Simulation summary

We ran r2SCAN meta-GGA on tetragonal SrSc5Ru4(001) (P4/nmm, #129) and found that its work function is 2.48 eV.
We ran DFT (PBE) on tetragonal Ir2GaB2(101) (I4/mmm, #139) and found that its work function is 4.57 eV.